Calculations on Cu₂ZnGeTeS₃ [Cm] with DFT (r2SCAN) yield a C44 of 45.7 GPa, a C55 of 45.5 GPa, a C66 of 20.5 GPa, a C15 of -0.4 GPa, a C25 of -0.6 GPa and a C35 of 0.4 GPa.